Calculated properties

Task: estimate the DFT (PBEsol) result for CdCl6PbRb2 in P4/mmm.
Answer: lattice parameter a 5.455 Å, cell parameter along the c axis 10.65 Å, ρ 3.684 g cm⁻³, average nearest-neighbor distance 2.835 Å, shortest Cl–X distance (X in the first shell) 2.493 Å and longest Cl–neighbour distance in the first coordination sphere 2.727 Å

Task: estimate the DFT (PBE) result for AlGaLi2O4 in C222_1 ((001) plane strained biaxially by +1%).
Answer: lattice parameter a 7.532 Å, unit cell dimension b 7.603 Å, cell parameter along the c axis 6.313 Å, ρ 3.208 g cm⁻³, average nearest-neighbor distance 1.837 Å and shortest Li–X distance (X in the first shell) 1.956 Å

Q: What does DFT (PBEsol) give for AlGaIn2O6 in Cm?
A: The lattice parameter a is 12.91 Å, the unit cell dimension b is 3.197 Å, the cell parameter along the c axis is 5.960 Å, the ρ is 5.818 g cm⁻³, the average nearest-neighbor distance is 1.873 Å and the lattice parameter β (conventional cell) is 101.5 deg.

Task: estimate the DFT (PBE) result for Nb2CN in Imm2 (+3% biaxial strain in the (010) plane).
Answer: lattice parameter a 3.097 Å, unit cell dimension b 5.687 Å, cell parameter along the c axis 5.367 Å, ρ 7.444 g cm⁻³, average nearest-neighbor distance 2.258 Å and shortest C–X distance (X in the first shell) 2.269 Å

Q: What does DFT (PBEsol) give for As4GaIn4P in R3m (uniaxially strained by +2.4% along [0001])?
A: The lattice parameter a is 4.195 Å, the cell parameter along the c axis is 52.94 Å, the ρ is 5.308 g cm⁻³, the average nearest-neighbor distance is 2.558 Å, the shortest P–X distance (X in the first shell) is 2.387 Å and the longest P–neighbour distance in the first coordination sphere is 2.572 Å.

Task: estimate the DFT (LDA) result for InCuO in Cmme.
Answer: lattice parameter a 5.868 Å, unit cell dimension b 8.544 Å, cell parameter along the c axis 3.852 Å, ρ 6.686 g cm⁻³ and average nearest-neighbor distance 1.972 Å

Measurements on ScAlO3 (perovskite, Pnma) find a density of 4.28 g/cm³.
Q: What does DFT (PBEsol) give for ScAlO3 in I4/mcm?
A: The lattice parameter a is 5.104 Å, the cell parameter along the c axis is 7.165 Å, the ρ is 4.267 g cm⁻³ and the average nearest-neighbor distance is 1.909 Å.

Task: estimate the rev-vdW-DF2 result for MoNb3Se8 in Pmm2 ((010) plane strained biaxially by +3%).
Answer: lattice parameter a 3.519 Å, unit cell dimension b 12.60 Å, cell parameter along the c axis 6.100 Å, ρ 6.177 g cm⁻³, average nearest-neighbor distance 2.601 Å and shortest Mo–X distance (X in the first shell) 2.574 Å

Task: estimate the DFT (PBE) result for Ag5Cu2In3 in Pm.
Answer: lattice parameter a 6.648 Å, unit cell dimension b 3.135 Å, cell parameter along the c axis 9.393 Å, ρ 8.741 g cm⁻³, average nearest-neighbor distance 2.760 Å and lattice parameter β (conventional cell) 101.2 deg

Task: estimate the DFT (PBEsol) result for AlGa3O6 in Cm.
Answer: lattice parameter a 12.15 Å, unit cell dimension b 3.006 Å, cell parameter along the c axis 5.775 Å, ρ 5.390 g cm⁻³, average nearest-neighbor distance 1.857 Å and lattice parameter β (conventional cell) 104.0 deg

Task: estimate the PBE+D3(BJ) result for S3SeTaW in P3m1 ((0001) plane strained biaxially by +2%).
Answer: lattice parameter a 3.320 Å, cell parameter along the c axis 12.17 Å, ρ 7.718 g cm⁻³, average nearest-neighbor distance 2.472 Å, shortest Ta–X distance (X in the first shell) 2.455 Å and longest Ta–neighbour distance in the first coordination sphere 2.589 Å

Task: estimate the DFT (PBEsol) result for CrO6W in P4/mmm.
Answer: lattice parameter a 3.726 Å, cell parameter along the c axis 7.371 Å, ρ 5.383 g cm⁻³, average nearest-neighbor distance 1.834 Å, shortest W–X distance (X in the first shell) 1.863 Å and longest W–neighbour distance in the first coordination sphere 1.900 Å

Task: estimate the PBE+D3(BJ) result for GeSiC2 in R3m (at 2 GPa).
Answer: lattice parameter a 3.139 Å, cell parameter along the c axis 16.42 Å, ρ 4.434 g cm⁻³, average nearest-neighbor distance 1.894 Å, shortest Si–X distance (X in the first shell) 1.859 Å and longest Si–neighbour distance in the first coordination sphere 1.859 Å

Task: estimate the PBE+D3(BJ) result for Fe2SeTe in P4/nmm.
Answer: lattice parameter a 3.551 Å, cell parameter along the c axis 11.95 Å, ρ 7.014 g cm⁻³, average nearest-neighbor distance 2.429 Å, shortest Fe–X distance (X in the first shell) 2.386 Å and longest Fe–neighbour distance in the first coordination sphere 2.559 Å

Task: estimate the DFT (PBEsol) result for CsCl-type TaW.
Answer: lattice parameter a 3.209 Å, ρ 18.33 g cm⁻³ and average nearest-neighbor distance 2.779 Å

Task: estimate the DFT (PBE) result for NbO6Zr2 in P-3m1.
Answer: lattice parameter a 3.582 Å, cell parameter along the c axis 8.774 Å, ρ 6.325 g cm⁻³, average nearest-neighbor distance 2.177 Å, shortest Nb–X distance (X in the first shell) 2.150 Å and longest Nb–neighbour distance in the first coordination sphere 2.175 Å